DFT results

Crystal & Case & Functional & Remark & Result \\
\hline
polar orthorhombic (Pca21) HfO2 with Mg on 3.12% of the cation sites and compensating vacancies on 1.56% of the O sites & stress-free, one quasi-random Hf31MgO63 cell, uniform polarization reversal with oxygen crossing the cation planes, through Pbcm & r2SCAN & not checked against measurements & switching barrier 171.7 meV per formula unit; energy of the reversed state relative to the start, with the dopants left in place 0.0 meV per formula unit; spontaneous polarization (half the charge switched along c) 68.0 μC/cm² \\
ferroelectric Pca21-phase HfO2 with uncompensated V_O (1.56% of O sites) & (001) film at -2% biaxial strain, Hf32O63 cell, lowest unconstrained path found for polarization reversal in 32 formula units & LDA & not checked against measurements; a path that begins at a vacancy wasn't tried & switching barrier 34.7 meV per formula unit \\
polar orthorhombic (Pca21) HfO2 with B on 12.5% of the cation sites and compensating vacancies on 3.12% of the O sites & stress-free, one quasi-random Hf28B4O62 cell, uniform polarization reversal with oxygen crossing the cation planes, through Pbcm & HSE06 on r2SCAN+rVV10 geometries & not checked against measurements & switching barrier 257.0 meV per formula unit \\
wurtzite Al0.67Sc0.33N with In on 2.08% of the cation sites & stress-free, one quasi-random Al31Sc16InN48 cell, uniform polarization reversal through the layered hexagonal structure & HSE06 on r2SCAN+rVV10 geometries & not checked against measurements & switching barrier 85.3 meV per formula unit \\